Computed values

hexagonal ScTa4S8 [P63/mmc]
functional: r2SCAN meta-GGA
mean interband ε″ (800–2500 nm): 1.9

rhombohedral Ag6NiBr12 [R-3]
functional: r2SCAN+U+rVV10
computed band gap E_g: 0.00 eV